Computed values

BaLuTe2 (R-3m)
functional: HSE
theoretical bandgap: 0.00 eV

ordered Ga0.5Al0.5N (Pmn21, no. 31)
functional: r²SCAN
cell volume per atom: 10.9 Å³/atom

TiCu2Al3 (P4/mmm)
functional: PET-OMat-S (machine-learned potential)
bulk elastic modulus: 119 GPa

ordered Sr0.5Ca0.5PbO3 (Pmc21, no. 26), fixed SrCaTi2O6 cell
functional: GGA-PBEsol
total (electronic + ionic) dielectric constant: 22.2

ordered FrBa0.5Sr0.5F3 (Fm-3m, no. 225)
functional: r²SCAN
remark: without LO-TO splitting
maximum zone-center phonon frequency (no LO-TO splitting): 430 cm⁻¹

AgAl8Ti2 (P4/mmm, no. 123)
functional: r²SCAN
mass density: 3.852 g cm⁻³
average nearest-neighbor distance: 2.721 angstrom
a: 3.925 angstrom
c-axis length: 11.74 angstrom
average Ag-site bond length (8 nearest neighbors): 2.679 angstrom

F3K3O3Te (R3, no. 146)
functional: r2SCAN+D4
cell volume per atom: 16.9 Å³/atom

CaScPt2Zn (I-4m2)
functional: r2SCAN+SOC
formation energy from the elements: -0.96 eV per atom